First-principles data

When Sm2ErYP4 [P2/m, No. 10] is calculated with DFT-r2SCAN, the d_NN(Er–P) is 2.83 Å, the d_NN(Y–P) is 2.84 Å and the d_NN(Sm–P) is 2.89 Å.
When La3Ni2O6 [I4/mmm, No. 139] is calculated with DFT-r2SCAN, the d_NN(Ni–O) is 1.97 Å and the d_NN(La–O) is 2.36 Å.
When the (001) surface plane of Sr2MgPt4Sn3 [P-4m2, No. 115] (terminated by Sn over 2 Pt and, on the other side, terminated by Sr over Pt) is calculated with DFT-r2SCAN, the surface energy γ̄ (mean of top and bottom surfaces) is 0.98 J m-2 and the average isotropic surface stress (positive = tensile) is 0.9 N/m.
We ran r2SCAN+U on the (001) surface of Cs2KTiF6 [Immm] (ending in KTiF4 over F and, on the other side, ending in F over 2 Cs) and found that its surface energy γ̄ (mean of top and bottom surfaces) is 0.42 J m-2 and its average isotropic surface stress (positive = tensile) is 0.4 N/m.